First-principles data

HSE06 on r2SCAN geometries predicts that a Ga atom (neighbours O at 1.82, 1.84, 1.85 and 1.86 Å; nearest metal Ga at 2.97 Å; 6.5 Å from the defect) at an O vacancy holding one H (charge 0; as H on metal; the missing O was bonded to 2 In and 2 Ga; nearest metals Ga at 1.7 Å, Ga at 2.3 Å, In at 2.4 Å, In at 2.6 Å and Ga at 3.6 Å) in amorphous In-Ga-O with In:Ga = 1:2 (remark: not checked against measurements; a learned potential made the glass; it may ionize in a larger cell; this method's Ga and In couplings were 30 to 70% too small in two measured radicals; the isotropic part lacks core polarization; this form is never the stable one in HSE06) has an isotropic ⁶⁹Ga hyperfine coupling of 163 MHz, a principal ⁶⁹Ga hyperfine value (smallest in size) of 158 MHz, a principal ⁶⁹Ga hyperfine value (middle in size) of 158 MHz and a principal ⁶⁹Ga hyperfine value (largest in size) of 173 MHz. LAK on r2SCAN geometries predicts that a Ga atom (neighbours O at 1.81, 1.82, 1.88 and 1.90 Å; nearest metal Zn at 2.78 Å; 4.67 Å from the defect) at an O vacancy holding one H (charge 0; as H on metal; the missing O was bonded to 2 Ga and 1 Zn; nearest metals Zn at 1.7 Å, Ga at 2.1 Å, Ga at 2.1 Å, Ga at 3.4 Å and Zn at 3.4 Å) in amorphous Ga-Zn-O with Ga:Zn = 1:2 (remark: not checked against measurements; a learned potential made the glass; it may ionize in a larger cell; the isotropic part lacks core polarization; this form is never the stable one in HSE06) has an isotropic ⁶⁹Ga hyperfine coupling of 38.9 MHz, a principal ⁶⁹Ga hyperfine value (smallest in size) of 36.7 MHz, a principal ⁶⁹Ga hyperfine value (middle in size) of 37.1 MHz and a principal ⁶⁹Ga hyperfine value (largest in size) of 43.1 MHz. r²SCAN predicts that a Ga atom (neighbours O at 1.87, 1.91 and 1.91 Å; nearest metal Zn at 2.89 Å; 3.44 Å from the defect) with the most spin in its sphere at an O vacancy holding one H (charge 0; as H on metal; the missing O was bonded to 2 Ga and 1 Zn; nearest metals Ga at 1.5 Å, Zn at 2.0 Å, In at 3.0 Å, Zn at 3.2 Å and Zn at 3.3 Å) in amorphous In-Ga-Zn oxide (In:Ga:Zn = 1:1:2) (remark: not checked against measurements; a learned potential made the glass; this method's Ga and In couplings were 30 to 70% too small in two measured radicals; the isotropic part lacks core polarization; this form is never the stable one in HSE06) has an isotropic ⁶⁹Ga hyperfine coupling of 3298 MHz, a principal ⁶⁹Ga hyperfine value (smallest in size) of 3224 MHz, a principal ⁶⁹Ga hyperfine value (middle in size) of 3226 MHz and a principal ⁶⁹Ga hyperfine value (largest in size) of 3443 MHz. LAK on r2SCAN geometries predicts that a Ga atom (neighbours O at 1.78, 1.83, 1.87 and 1.88 Å; nearest metal Ga at 2.98 Å; 7.32 Å from the defect) at an O vacancy holding one H (charge 0; as H on metal; the missing O was bonded to 3 Ga; nearest metals Ga at 1.9 Å, Ga at 1.9 Å, Ga at 2.5 Å, Ga at 3.3 Å and Ga at 3.5 Å) in amorphous In-Ga-O with In:Ga = 1:5 (remark: not checked against measurements; a learned potential made the glass; the isotropic part lacks core polarization; this form is never the stable one in HSE06) has an isotropic ⁶⁹Ga hyperfine coupling of 54.8 MHz, a principal ⁶⁹Ga hyperfine value (smallest in size) of 51.4 MHz, a principal ⁶⁹Ga hyperfine value (middle in size) of 51.6 MHz and a principal ⁶⁹Ga hyperfine value (largest in size) of 61.5 MHz. r²SCAN gives a Ga atom (neighbours O at 1.85, 1.85 and 1.88 Å; nearest metal Ga at 2.78 Å; 1.86 Å from the defect) with the most spin in its sphere at an O vacancy holding one H (charge 0; as H on metal; the missing O was bonded to 1 Ga and 2 Zn; nearest metals Zn at 1.8 Å, Ga at 1.9 Å, Zn at 2.0 Å, Zn at 2.7 Å and Zn at 3.3 Å) in InGaZnO₄ in the amorphous phase (remark: not checked against measurements; a learned potential made the glass; it may ionize in a larger cell; this method's Ga and In couplings were 30 to 70% too small in two measured radicals; the isotropic part lacks core polarization; this form is never the stable one in HSE06) an isotropic ⁶⁹Ga hyperfine coupling of 2459 MHz, a principal ⁶⁹Ga hyperfine value (smallest in size) of 2383 MHz, a principal ⁶⁹Ga hyperfine value (middle in size) of 2384 MHz and a principal ⁶⁹Ga hyperfine value (largest in size) of 2608 MHz. HSE06 on r2SCAN geometries gives a Ga atom (neighbours O at 1.82, 1.84, 1.88 and 1.89 Å; nearest metal Ga at 2.94 Å; 4.28 Å from the defect) at an O vacancy holding one H (charge 0; as H on metal; the missing O was bonded to 2 Ga and 1 Zn; nearest metals Ga at 1.8 Å, Ga at 2.0 Å, Zn at 2.4 Å, Ga at 3.6 Å and Ga at 3.6 Å) in amorphous Ga-Zn oxide (Ga:Zn = 2:1) (remark: not checked against measurements; a learned potential made the glass; it may ionize in a larger cell; this method's Ga and In couplings were 30 to 70% too small in two measured radicals; the isotropic part lacks core polarization; this form is never the stable one in HSE06) an isotropic ⁶⁹Ga hyperfine coupling of 84.0 MHz, a principal ⁶⁹Ga hyperfine value (smallest in size) of 81.0 MHz, a principal ⁶⁹Ga hyperfine value (middle in size) of 81.0 MHz and a principal ⁶⁹Ga hyperfine value (largest in size) of 90.0 MHz.